DFT results

At the r2SCAN+D3(BJ)-ATM level, InGaAl2Sb2As2 (space group Cm) (remark: doubtful) shows a static dielectric constant κ of 13.3.
According to PBEsol, ordered ZnSe0.75Te0.25 (space group Cm) (remark: doubtful) has a static dielectric constant κ of 10.5.
At the r²SCAN level, RbKSe5 (space group Cm) shows a static dielectric constant κ of 28.4.
At the r²SCAN level, coesite (SiO2) (space group C2/c) (-1% isotropic strain within the (010) plane) shows a static dielectric constant κ of 5.1. As measured, unstrained SiO2 (amorphous) has a static permittivity of 3.9 (298 K).
At the r2SCAN+D3(BJ) level, Mg2SiO4 (space group Fd-3m) (-3.6% biaxial strain in the (001) plane) shows a static dielectric constant κ of 7.1. In experiments on unstrained Mg2SiO4 (forsterite, orthorhombic, Pnma), the static permittivity is 6.2.
At the r²SCAN level, BeCdSe2 (space group I-42d) shows a static dielectric constant κ of 9.5.
At the r2SCAN+D3(BJ) level, SrAl2S4 (space group I422) (+1.6% biaxial strain in the (110) plane) shows a static dielectric constant κ of 8.8.
At the r²SCAN level, LiZnSH (space group R-3m) shows a static dielectric constant κ of 21.8.
According to r²SCAN, YSeO3F (space group P2_1/m) (+0.75% [100] uniaxial strain) has a static dielectric constant κ of 7.6.
At the PBEsol level, Li2O (space group Fm-3m) (+2.4% biaxial strain in the (110) plane, other dimensions held) shows a static dielectric constant κ of 8.2. Experimentally, unstrained Li2O (Fm-3m) has a static permittivity of 8.8 (polycrystal, 298 K).
According to r²SCAN, Ca3Zn3BiSb2H3 (space group R3) has a static dielectric constant κ of 22.2.
According to PBEsol, Sr2TlInBr6 (space group R3) has a static dielectric constant κ of 10.1.